Calculations on a neutral Mg-on-Al antisite (site 2 of 4) in Mg3LaAl8 (P3) (36-atom cell) with r²SCAN yield a mean outward shift of the defect site's first shell of neighbours of 0.054 Å and a largest shift of a host atom of 0.057 Å. With r²SCAN, we obtain for the Sc<sub>6</sub>As<sub>2</sub>S (110) surface (C2/m, no. 12) (3.5 Å film) a density of states within about 0.2 eV of the Fermi level of 1.252 states/eV per atom.